DFT results

DFT (r2SCAN) gives Lu incorporated on the Te sublattice in tellurium(VI) oxide (R-3c) (Lu doping level: 12.5%) a net spin moment of the cell of 3 μB and a largest spin moment on one atom of 0.301 μB.
DFT-PBEsol gives Re incorporated on the Ga sublattice in α-copper(I) gallium oxide (Re doping level: 14.3%) (remark: doubtful) a net spin moment of the cell of 2.075 μB.
DFT-PBEsol gives a neutral I vacancy in Rb2ThCl2I4 (C2/m) (36-atom cell) a net spin moment of the cell of 1 μB and a largest spin moment on one atom of 0.286 μB.
mBEEF predicts that Sn substituting for Bi in SrAgBiSe3 (P21/m) (1 in 4) has a net spin moment of the cell of 0.993 μB and a largest spin moment on one atom of 0.225 μB.
DFT-PBEsol predicts that P substituting for O in BaAlBO3F2 (P-62c) (1 in 18) has a net spin moment of the cell of 1 μB and a largest spin moment on one atom of 0.265 μB.
WC gives F incorporated on the O sublattice (site 1 of 4) in MgHfTi₂O₇ (C2) (substitution level 1/21) a net spin moment of the cell of 1 μB and a largest spin moment on one atom of 0.634 μB.
r²SCAN+rVV10 predicts that the neutral F self-interstitial in ScMnF₅ (C2/c) (28-atom supercell) has a net spin moment of the cell of 19 μB and a largest spin moment on one atom of 4.205 μB.
DFT (LDA) gives a neutral O vacancy (1-fold site) in SrHfV2O8 (P-3m1) (36-atom cell) a net spin moment of the cell of 2 μB and a largest spin moment on one atom of 1.724 μB.
r²SCAN+rVV10 gives a neutral In monovacancy in Cu₂InAlO₄ (C2/m) (32-atom supercell) a net spin moment of the cell of 3 μB and a largest spin moment on one atom of 0.347 μB.
SCAN+rVV10 gives P incorporated on the S sublattice in FeSeS (P2₁/c) (substitution level 1/8) a net spin moment of the cell of 1 μB and a largest spin moment on one atom of 0.524 μB.
DFT (LDA) predicts that neutral interstitial Li in Sr₄P₂ClBr (P2/m) (32-atom supercell) (remark: doubtful) has a net spin moment of the cell of 0.000 μB and a largest spin moment on one atom of 0.000 μB.
DFT (r2SCAN) predicts that Co incorporated on the Mg sublattice (6-fold site) in dimagnesium silicate (Cmc2₁) (Co doping level: 8.33%) has a net spin moment of the cell of 3 μB and a largest spin moment on one atom of 2.568 μB.
DFT (r2SCAN) gives the neutral N self-interstitial in ordered In₀.₁₂₅Al₀.₈₇₅N (Cm) (32-atom supercell) a net spin moment of the cell of 1 μB and a largest spin moment on one atom of 0.399 μB.
PBEsol0 predicts that Zn substituting for Ta in KTaO3 (Pm-3m) (1 in 8) (remark: doubtful) has a net spin moment of the cell of 0.250 μB and a largest spin moment on one atom of 0.025 μB.
DFT-PBEsol predicts that Mo incorporated on the Mg sublattice (4-fold site) in Mg₃Nb₆O₁₁ (P-3m1) (substitution level 1/6) (remark: doubtful: the moment doesn't fit the electron count, so bands are partly filled on this k-mesh) has a net spin moment of the cell of 2.48 μB and a largest spin moment on one atom of 1.135 μB.
DFT-PBEsol gives Nb incorporated on the Sc sublattice in ScFe₄Ga (F-43m) (substitution level 1/4) (remark: doubtful) a net spin moment of the cell of 23.48 μB.
DFT-PBEsol gives Pb substituting for In in K2NaInBr4 (P2/m) (1 in 4) a net spin moment of the cell of 1 μB and a largest spin moment on one atom of 0.371 μB.
DFT (r2SCAN) predicts that a neutral Ta-on-In antisite in Mn2InTaO6 (R3) (40-atom cell) has a net spin moment of the cell of 1.926 μB and a largest spin moment on one atom of 4.299 μB.
TM predicts that a neutral Ir monovacancy (site 1 of 3) in K₃Ir₂O₆ (R-3) (44-atom supercell) has a net spin moment of the cell of 3 μB.
SCAN+rVV10 predicts that Zn substituting for Ni in O1-NiO2 (P-3m1) (11.1% Zn) has a net spin moment of the cell of 2.001 μB and a largest spin moment on one atom of 0.289 μB.
r²SCAN+rVV10 gives Cd incorporated on the Ga sublattice in BaGaTaO₅ (C2/c) (substitution level 1/4) a net spin moment of the cell of 1 μB and a largest spin moment on one atom of 0.196 μB.
DFT (r2SCAN) gives Ag substituting for Mg (site 2 of 6) in Mg3ZnO4 (R3m) (16.7% Ag) a net spin moment of the cell of 1 μB and a largest spin moment on one atom of 0.394 μB.
mBEEF predicts that a neutral vanadium monovacancy in K₂BaMnV₂O₈ (P-3m1) (28-atom supercell) has a net spin moment of the cell of 5 μB and a largest spin moment on one atom of 3.305 μB.
DFT (LDA) gives a neutral Li monovacancy (site 2 of 3) in Li₇NbO₆ (R3) (28-atom supercell) a net spin moment of the cell of 1 μB and a largest spin moment on one atom of 0.428 μB.